{"compound": "amorphous In-Ga-O with In:Ga = 2:1", "system": "hydroxyl's O at interstitial H (charge +1)", "method": "LAK ΔSCF on r2SCAN geometries", "remark": "a learned potential made the glass; without the cell's charged background, about 0.2 eV higher per unit of positive charge; some sites include a lasting rearrangement of the glass", "O 1s core-level shift (CLS) averaged over 33 sites and referenced to the mean O binding energy in the defect-free film [eV]": 1.57, "O 1s BE shift vs. the defect-free film's O mean (lowest of 33 sites) [eV]": 0.93, "O 1s chemical shift with respect to the average O 1s binding energy in the defect-free film, highest of 33 sites [eV]": 2.20, "O 1s XPS binding-energy shift from the element's average in the defect-free film (mean over the 7 sites 2-fold coordinated by In) [eV]": 1.33, "mean O 1s binding-energy shift of the 4 sites coordinated by 2 In and 1 Ga, referenced to the mean for O in the defect-free film [eV]": 1.84, "O 1s XPS binding-energy shift from the element's average in the defect-free film (mean over the 11 sites 3-fold coordinated by In) [eV]": 1.53}
{"compound": "Si(110):H with a single H on every topmost Si atom", "system": "O atom (bonded to Ru; one of 2 alike) of intact adsorbed RuO4, adsorbed at a surface density of 0.80 × 10¹⁴ per cm²", "method": "PBEsol ΔSCF on r2SCAN+rVV10 geometries", "remark": "not checked against measurements; at best metastable, as a reacted form is lower; a bond of the surface opens; less sure, as electrons probably drifted into a level that the hole pulls down", "O 1s core-level shift (CLS) from the line of O bound to Ru in gas-phase RuO4 [eV]": -4.23}
{"compound": "amorphous HfO2 on amorphous SiO2", "system": "O atom (bonded to 1 H at 0.97 Å and 2 Hf at 2.13 to 2.23 Å; bonded to the added H; 2.2 Å into the amorphous HfO2 from the interface) at interstitial H (charge +1; 1.3 Å into the amorphous HfO2 from the interface) in a stack", "method": "HSE06 ΔSCF", "remark": "atoms' shifts narrowly missed their lab check; one small model of the interface; includes a wider rearrangement of the stack", "O 1s CLS vs. the same atom with the defect absent [eV]": 2.15}
{"compound": "film of SiO2 on (110) Si0.75Ge0.25 fully strained to Si", "system": "O atom (bonded to 2 Si at 1.62 Å with an angle of 138°; 2.2 Å from the defect's centre; 1.8 Å into the amorphous SiO2 from the interface) at a Si dangling bond (backed by two O and one Si) with added Cl (charge 0; 1.8 Å into the amorphous SiO2 from the interface) in a stack", "method": "r2SCAN ΔSCF on HSE06 geometries", "remark": "atoms' shifts narrowly missed their lab check; one small model of the interface", "O 1s core-level shift with respect to the mean binding energy in the interior of a-SiO2 without the defect [eV]": -0.44}